Simulation summary

Crystal; Symmetry; Case; Functional; Remark; Result
HfZrO4; Pc; Sc–Sr complex (Sc_Hf–Sr_Hf), polar orthorhombic phase, Hf and Zr in alternate (001) planes, charge -1, atom: Sr with 8 O at 2.34 to 2.92 Å, part of the defect; HSE06 ΔSCF on r2SCAN geometries; such values missed their lab check, which had only other elements; core-level Sr 3d binding-energy shift (relative to Sr on Hf's site at charge -2) 1.19 eV
α-quartz SiO2; P3221; Hg on Si's site, charge -1, spin 1/2, about C2 symmetry, nucleus: O with 2 Si at 1.62 to 1.63 Å, 4.41 Å from the atom with the most spin, mean of 2 alike; r2SCAN on HSE06 geometries; -; "quadrupole coupling eQVzz/h of ¹⁷O -4.71 MHz; net spin on the atom (in its Voronoi cell) 0.015 electrons"
a-InGaZnO (In:Ga:Zn = 2:3:1) with one O atom replaced by F; -; mean of the values at the individual sites; HSE06 + transition-state theory with r2SCAN prefactors; "a learned potential made the glass; not checked against measurements; a lower hop is often missed; one hop doesn't show how mobile it is"; "log10 of the lowest-barrier hop's rate per second (charge +1, F moves to another place, at 100 °C) -8.3; log10 of the lowest-barrier hop's rate per second (charge +1, F moves to another place, at 250 °C) -2.2; log10 of the lowest-barrier hop's rate per second (charge +1, F moves to another place, at 400 °C) 1.2"
gaseous PdF(acac)⁺; -; doublet, cation of: (acetylacetonato)fluoropalladium; PBE0-D3(BJ)//ωB97X-D3(BJ); -; electronic energy of the quartet relative to the doublet 0.47 eV
the reaction H2* + O* → OH* + H* on Si-terminated Mo3Si(110) precovered with 14.8 O per nm²; -; 1.35 nm² cell; r2SCAN+rVV10//rev-vdW-DF2; "the same calculation in rev-vdW-DF2 missed its lab check on clean surfaces' barriers; the surface itself rearranges; the layer rearranges into a higher form than its reference, and a lower one may exist; the layer has a lower arrangement that the search missed"; reverse activation barrier from the separately adsorbed products 2.72 eV
gas-phase reaction B(CH3)2(NH2) + NH3 → B(CH3)(NH2)2 + CH4; -; -; transition-state theory with Eckart tunneling on PBE0-D3(BJ)//ωB97X-D3(BJ); the same calculation in ωB97M-V missed its lab check on rates; "log10 of the rate constant in cm³ molecule⁻¹ s⁻¹ (100 °C, high-pressure limit) -34.6; log10 of the rate constant in cm³ molecule⁻¹ s⁻¹ (200 °C, high-pressure limit) -30.3; log10 of the rate constant in cm³ molecule⁻¹ s⁻¹ (300 °C, high-pressure limit) -27.3; log10 of the rate constant in cm³ molecule⁻¹ s⁻¹ (400 °C, high-pressure limit) -25.1"
hydroxylated monoclinic HfO2 (001) with a bridging OH density of 7.6 nm⁻²; -; reaction O-H* + BCl3 → O-BCl2* + HCl (first ligand exchange), computational cell spanning 1.06 nm^2; r2SCAN+rVV10; -; "zero-point correction to the activation barrier (from the adsorbed state) 0.00 eV; zero-point correction to the transition-state energy (relative to the separated reactants) 0.04 eV; zero-point correction to the adsorption energy before reaction 0.04 eV; zero-point correction to the reaction energy (from the separated reactants to the separated products) -0.09 eV"
non-polar orthorhombic (Pbcn) Hf0.75Zr0.25O2 with Al on 6.25% of the cation sites and compensating vacancies on 1.56% of the O sites; -; stress-free, one quasi-random Hf23Zr7Al2O63 cell; DFT (r2SCAN); not checked against measurements; energy relative to the polar Pca21 phase 23.0 meV per formula unit